DFT results

According to DFT-r2SCAN, Cs2AgGa3F12 in R-3m, rhombohedral has a Cs 5p orbital occupancy per atom of 5.9, a normalized first moment of the occupied Cs 5p projected density of states about the VBM of -6.73 eV, an Ag 4d orbital occupancy per atom of 10, a normalized first moment of the occupied Ag 4d projected density of states about the VBM of -0.51 eV, a Ga 4s orbital occupancy per atom of 0.4 and a normalized first moment of the occupied Ga 4s projected density of states about the VBM of -7.79 eV.